First-principles data

Formula	Space group	System	experimental value	Functional	Remark	Result
Cu3Al2Se4Br	#119	-	-	HSE06+D3	-	calculated band-gap energy 2.03 eV
AlGaAsP (1.6 µm, 1e15 cm⁻³ doping)	-	-	-	VASP (PBE)	an upper limit	log10 tunneling leakage at breakdown -20 A/cm²
Y2ZnS4 thiospinel	-	-	-	r²SCAN	-	crystal density 3.73 g/cc; decomposition energy (negative if stable) 59 meV/atom; atomisation energy per atom 5.02 eV atom⁻¹
LaB3O6	#15	-	density = 4.2 g/cm³ (single crystal, X-ray density, X-ray diffraction)	r²SCAN	-	crystal density 4.20 g/cc; decomposition energy (negative if stable) 6 meV/atom; atomisation energy per atom 6.93 eV atom⁻¹
CaPdH	P4/mmm	(110) surface	-	r²SCAN	-	surface formation energy 0.73 J m-2
Ni3Sb2Se2	C2/m	-	-	r²SCAN	-	formation energy -0.26 eV atom⁻¹
Ti2CuCd	#129	-	-	r²SCAN	-	volume per atom 16.4 A^3/atom
−0.2% strained Rh/Ru/Ir(111) at 50 °C	-	-	-	RPBE	-	d-band centre (εd) -1.79 eV; minimum energy change for swapping with a second-layer atom 0.44 eV; Ead of CO -1.49 eV
Na2BaZnV2O8	P-3m1	-	-	r²SCAN	-	volume per atom 13.5 A^3/atom
WS2: monolayer WS2 with 1 S and 3 H added, structure 55f486	-	-	-	r²SCAN	-	relative energy (starting structure = 0) -2.09 eV
ScInS3	#141	-	-	r²SCAN	-	formation energy -1.45 eV atom⁻¹
La2MgGe2	#127	(110) surface	-	r²SCAN	-	workfunction 3.12 eV
MgHgO2	R-3m	-	-	r2SCAN+rVV10	-	crystal density 8.12 g/cc; decomposition energy (negative if stable) 1 meV/atom; atomisation energy per atom 3.80 eV atom⁻¹
chalcopyrite LiAlTe2	-	point defect Sb_Te	-	the study of a defect (r2SCAN, against HSE06's band edges)	-	defect formation energy for a midgap Fermi level, minimized over the allowed atomic chemical potentials 0.98 eV
Y2NiRh	#225	(111) surface, without spin polarization	-	r²SCAN	-	workfunction 3.05 eV
Si: the Si(001) surface with 2 Sn and 1 H added, structure 8a2a2d	-	-	-	our DFT code (PBEsol)	-	relative energy (starting structure = 0) -0.58 eV
Ga-doped Ge (10^20.15 cm⁻³) grown at 750 °C	-	-	-	our DFT code (r2SCAN)	an upper limit	compensating charge density (log10 of the value in cm⁻³) 12
β-Ga2O3	C2/m	-	bulk modulus = 202 GPa (β)	r²SCAN	-	compression modulus 182 GPa
Sr2Mg2CuP3	#194	-	-	r2SCAN+rVV10	-	net spin moment 0.00 μ_B/atom
Ba3Sc2O5I2	#139	-	-	r2SCAN with spin-orbit coupling	-	bandgap computed using r2SCAN with SOC 3.78 eV
W2MoC3	#189	-	-	r²SCAN	-	formation energy -0.17 eV atom⁻¹
aluminum-doped 4H-SiC with a doping concentration of 10^20.2 cm⁻³, grown at 1800 °C and anion share 0.8	-	-	-	VASP (PBEsol)	-	log10 of the free hole concentration p in cm⁻³ 19.77; solid solubility as log10(atoms/cm³) 20.30; chemical potential excess over saturation -0.111 eV
HfIr2Pt	P4/mmm	-	-	r²SCAN	-	calculated band-gap energy 0.00 eV
Pt7Ag	#225	-	-	GGA-PBE	-	net spin moment 0.00 μ_B/atom